Calculations on cubic Ca2O6SbY [Fm-3m] with BLYP yield a hole mass (harmonic mean over directions) of 1.361 m_e.

With r²SCAN, we obtain for Rh2O3(II)-type In2O3 (shear strain of +1.2% between the [001] and [010] directions) (remark: doubtful) a hole mass (harmonic mean over directions) of 2.318 m_e.

Calculations on monoclinic O9Pb3Ti2Zr [Cm] with LAK yield a hole mass (harmonic mean over directions) of 0.601 m_e.

Calculations on trigonal HgS3TeZn3 [P3m1] with r²SCAN (remark: doubtful: the gap is so narrow that the bands may be inverted) yield a hole mass (harmonic mean over directions) of 0.240 m_e.

Calculations on NbVO5 [P4/nmm] (+2% uniaxial strain along [001]) with r²SCAN (remark: doubtful) yield a hole mass (harmonic mean over directions) of 2.099 m_e.

Calculations on ScSb2O4Cl [P4/mmm] with r²SCAN yield a hole mass (harmonic mean over directions) of 0.739 m_e, a shear modulus (Hill average) of 52.83 GPa, a Young's modulus (Hill average) of 133.2 GPa, an elastic constant C11 of 211.1 GPa and an elastic constant C12 of 128.7 GPa.

With r²SCAN, we obtain for tetragonal AlO8Ta2Y [I-4] a hole mass (harmonic mean over directions) of 1.911 m_e.

Calculations on rhombohedral MgTe7Zn6 [R3m] ((11-20) in-plane biaxial strain of +2.25%, no out-of-plane cell relaxation) with GGA-PBEsol yield a hole mass (harmonic mean over directions) of 0.197 m_e, an energy relative to the unstrained cell of 9.297 meV/atom and a mean in-plane stress, positive in tension of 2.308 GPa.

With DFT-LDA, we obtain for SnC [P63mc] (-1.6% uniaxial strain along [11-20]) a hole mass (harmonic mean over directions) of 0.240 m_e, an energy relative to the unstrained cell of 3.118 meV/atom and a uniaxial stress, positive in tension of -3.946 GPa.

Calculations on triclinic C30H36Br2N2S4 [P-1] with rVV10 (remark: doubtful: the gap is so narrow that the bands may be inverted) yield a hole mass (harmonic mean over directions) of 3.939 m_e.

Calculations on tetragonal As4BeMgSi2 [I-4] ((001)-plane biaxial strain: -2%) with mBEEF yield a hole mass (harmonic mean over directions) of 0.297 m_e, an energy relative to the unstrained cell of 6.755 meV/atom and a mean in-plane stress, positive in tension of -2.605 GPa.

Calculations on monoclinic C [C2/m] (+1% strain along [100], no Poisson relaxation) with r²SCAN yield a hole mass (harmonic mean over directions) of 0.503 m_e, an energy relative to the unstrained cell of 2.085 meV/atom and a uniaxial stress, positive in tension of 11.34 GPa. When C (diamond, Fd-3m) is measured, the hole mass is 1.1 m_e (single crystal, 1e+16 carriers per cm³, 300 K, type IIb, p-type, optical).

With mBJ, we obtain for γ-Ge3N4 ((110) in-plane biaxial strain of -2.4%, no out-of-plane cell relaxation) a hole mass (harmonic mean over directions) of 0.948 m_e and a median energy of the optical transitions of 10.01 eV.

Calculations on tetragonal Al4Sb2SeSn [I-42m] (fixed Ga4SnSb2Se cell) with r²SCAN yield a hole mass (harmonic mean over directions) of 0.294 m_e, a shear modulus (Hill average) of 30.75 GPa, a Young's modulus (Hill average) of 78.06 GPa, an elastic constant C11 of 84.17 GPa and an elastic constant C12 of 43.82 GPa.

Calculations on MgIn2SiN4 [I-42m] (+1.6% biaxial strain in the (001) plane) with GGA-PBEsol yield a hole mass (harmonic mean over directions) of 0.876 m_e, an energy relative to the unstrained cell of 3.002 meV/atom and a mean in-plane stress, positive in tension of 2.356 GPa.

Calculations on cubic LiLuNiPb [F-43m] ((001)-plane biaxial strain: +1.5%) with MS-B86bl (remark: doubtful: the gap is so narrow that the bands may be inverted) yield a hole mass (harmonic mean over directions) of 0.214 m_e.

Calculations on monoclinic Cl4H2Si2 [P21/c] with DFT-LDA (remark: doubtful) yield a hole mass (harmonic mean over directions) of 5.922 m_e.

Calculations on tetragonal Ba3Cu2O5S2Sc2 [I4/mmm] ((110)-plane biaxial strain: -1%) with GGA-PBEsol yield a hole mass (harmonic mean over directions) of 1.094 m_e, an energy relative to the unstrained cell of 2.015 meV/atom and a mean in-plane stress, positive in tension of -1.825 GPa.

Calculations on monoclinic Be2Cd5STe6 [Cm] with GGA-PBEsol yield a hole mass (harmonic mean over directions) of 0.228 m_e.

With r²SCAN, we obtain for rhombohedral Ga5In2P7 [R3m] a hole mass (harmonic mean over directions) of 0.315 m_e.

With HSEsol, we obtain for C4H9N7 [P21/m] (at 8 GPa) (remark: doubtful) a hole mass (harmonic mean over directions) of 3.844 m_e.

With HLE16, we obtain for KAuS2O8 [P-1] (remark: doubtful) a hole mass (harmonic mean over directions) of 3.882 m_e.

Calculations on PbB2Se4 [I422] with r²SCAN yield a hole mass (harmonic mean over directions) of 0.453 m_e.

With revTPSS, we obtain for tetragonal CdKO2Rb [I4mm] ((001) in-plane biaxial strain of +3%, no out-of-plane cell relaxation) (remark: doubtful) a hole mass (harmonic mean over directions) of 2.457 m_e.